First-principles data

Task: estimate the r2SCAN result for Na3CaAg8 [R3m].
Answer: phonon-limited resistivity at 300 K 8.3 μΩ cm

Q: What does r2SCAN give for L12 MgAl₃?
A: The phonon-limited resistivity at 300 K is 3.9 μΩ cm.

Q: What does r2SCAN give for Os3 Ru1 Si4 [Im-3m, #229]?
A: The phonon-limited resistivity at 300 K is 4.6 μΩ cm.

Task: estimate the r2SCAN result for ErNi2P2 [I4/mmm].
Answer: phonon-limited resistivity at 300 K 17.1 μΩ cm